Calculated properties

formula & symmetry & system & theory & remark & result \\
\hline
Nb6Zn7 & R-3m & dilute Mn solute & DFT (r2SCAN) & it replaces Zn; with a chemical potential of -0.38 eV for the replaced atom & heat of solution with respect to the pure elemental solute 0.09 eV \\
(Ga$_{0.9375}$Y$_{0.0625}$)$_{2}$O$_{3}$ & C2/m & random substitutional alloy & hybrid DFT (HSE06) & - & calculated band gap including spin-orbit coupling 4.15 eV; calculated smallest direct gap 4.32 eV \\
tetragonal CdMg$_{2}$S$_{4}$Zn(102) surface & I-42m & outermost layer CdMg2S4Zn, subsurface CdMg2S4Zn, from the bulk band edges & DFT (r2SCAN) & - & ionization potential (IP) 6.58 eV \\
Na2PdF6 & P321 & - & DFT (r2SCAN) & - & formation enthalpy -2.26 eV per atom \\
zinc-blende GaAs & F-43m & B on Ga's site next to B on Ga's site & DFT (r2SCAN) & - & lowest calculated energy vs. the NN pair (charge 0, separation 5.67 Å) -0.14 eV \\
β-ZrSi & Cmcm & dilute P solute & DFT (r2SCAN) & it replaces Si; with a chemical potential of -1.24 eV for the replaced atom & heat of solution with respect to the pure elemental solute -1.48 eV \\
beta-silicon nitride & - & Si-on-N antisite neighboring a C-on-N substitution & hybrid DFT (HSE06) & - & transition level (0/2-) above E$_{v}$ 4.56 eV; transition level (0/2-) below E$_{c}$ 1.22 eV \\
cubic O$_{8}$Sr$_{6}$Zr & Fm-3m & Zr-on-Sr antisite & r2SCAN with HSE06 band edges & further charges may be stable & number of unpaired electrons (q = +2) 0.00; number of unpaired electrons (q = +1) 1 \\
YSi2 & P6/mmm & dilute Pt solute & DFT (r2SCAN) & it replaces Si & dissolution enthalpy under solute-saturated conditions -0.75 eV; volume change of the host lattice -0.4 Å³ per solute atom; E$_{bind}$ of the solute with its most strongly bound neighboring vacancy -1.32 eV \\
w-boron nitride & - & Ge-on-B substitution, Δμ at the growth limit of lowest defect ΔH$_{f}$ & r2SCAN with HSE06 band edges & - & formation energy ΔE$_{f}$ with the Fermi level at the center of the bandgap 5.43 eV \\
TaIrS4 & Pmn21 & - & r2SCAN+rVV10 & - & layer thickness z$_{max}$ − z$_{min}$ from atomic coordinates 3.29 angstrom; lattice strain on going from bulk to free-standing monolayer 0.0 %; interlayer distance in the bulk crystal 5.93 angstrom; minimum interlayer atom–atom distance 3.51 angstrom \\
orthorhombic CdHg$_{2}$Se$_{2}$Te(110) surface & Cmc2$_{1}$ & outermost layer HgTeSe, subsurface Cd & r2SCAN+rVV10 & - & mean tensile surface stress (τ$_{11}$ + τ$_{22}$)/2 0.5 N/m \\